* aluminum arsenide, Si incorporated on the Al sublattice next to an Al vacancy, in the q = -2 charge state: DFT (r2SCAN) (remark: such values missed their lab check, which had only other elements; one k-point can split like atoms by about 0.3 eV) initial-state contribution to the Al 2p XPS binding-energy shift from the pristine crystal, averaged over 2 atoms 3.3 Å from the defect centre -0.62 eV, initial-state contribution to the Al 2p XPS binding-energy shift from the pristine crystal, averaged over 2 atoms 3.4 Å from the defect centre -0.70 eV, initial-state contribution to the Al 2p XPS binding-energy shift from the pristine crystal, averaged over 2 atoms 4.4 Å from the defect centre -0.81 eV, initial-state contribution to the Al 2p XPS binding-energy shift from the pristine crystal, averaged over 4 atoms 5.2 Å from the defect centre -0.82 eV, initial-state ΔBE(Al 2p) vs. defect-free crystal (single atom at r = 5.9 Å from defect center) -0.80 eV
* α-aluminum oxide (R-3c), Cl incorporated on the O sublattice next to F incorporated on the O sublattice, in the q = -2 charge state: DFT (r2SCAN) (remark: such values missed their lab check, which had only other elements) initial-state Al 2p core-level binding-energy shift relative to the perfect crystal (single atom 3.2 Å from the defect center, lower value of the 2 inequivalent sites at that distance) -0.56 eV, initial-state Al 2p core-level binding energy shift relative to the pristine crystal for an atom 3.2 Å from the defect center (higher value of 2 inequivalent site types at that distance) -0.23 eV
* aluminum nitride, B incorporated on the Al sublattice next to S incorporated on the N sublattice, in the q = -1 charge state: DFT (r2SCAN) (remark: such values missed their lab check, which had only other elements) initial-state ΔBE(Al 2p) vs. defect-free crystal (single atom at r = 5.8 Å from defect center) -0.66 eV